Task: estimate the r2SCAN+rVV10 result for AlInCuTe4 (space group C2221, #20).
Answer: magnetization M 0.00 μ_B/atom

Q: What does r2SCANh give for Cs3Ge8Bi (space group Imm2)?
A: The volume per atom is 39.7 Å³ per atom.

Q: What does r2SCAN+rVV10 give for Hg2SnGeAs4 (space group I-4)?
A: The volume per atom is 26.5 Å³ per atom.

In experiments on CdSc2S4 (spinel, Fd-3m), the optical gap is 2.3 eV (optical absorption).
Q: What does HSE06 give for CdSc2S4 (space group Cmcm)?
A: The theoretical E_g is 1.87 eV.

Task: estimate the r2SCAN+rVV10 result for La3As4 (space group C2/m, #12).
Answer: magnetization M 0.00 μ_B/atom

Q: What does r2SCAN give for a CrTb6SbTe(11-20) slab (space group P-6, #174)?
A: The surface formation energy is 0.90 J/m2.

Task: estimate the AFQMC on cohesion (against r2SCAN) result for Al2MoO6 (space group C2).
Answer: cohesive energy correction ΔE_coh from AFQMC -0.04 eV per atom

Q: What does r2SCAN+rVV10 give for SrY2ZnO5 (space group Pna21)?
A: The ρ is 5.71 g cm⁻³, the ΔE vs. competing phases is 28 meV/atom and the cohesive energy (E_coh) is 6.16 eV per atom.

Task: estimate the r2SCAN result for ScSn2O3F (space group Cm).
Answer: volume per atom 17.2 Å³ per atom

Task: estimate the r2SCAN result for Cr2Si (space group Immm, #71).
Answer: maximum on-site magnetic moment 1.91 Bohr magnetons, spontaneous magnetization 0.65 T and absolute value of the spin polarization at E_F 95 %

Q: What does r2SCAN give for TaZrB2 (space group Pmn21, #31) (non-spin-polarized)?
A: The ρ is 9.91 g cm⁻³, the cohesive energy (E_coh) is 7.31 eV per atom and the electronic density of states at the Fermi level N(E_F) is 0.304 per eV per atom.

Q: What does r2SCAN give for HfWRu (space group F-43m)?
A: The ρ is 13.23 g cm⁻³, the ΔE vs. competing phases is 852 meV/atom, the cohesive energy (E_coh) is 6.60 eV per atom and the electronic density of states at the Fermi level N(E_F) is 0.82 per eV per atom.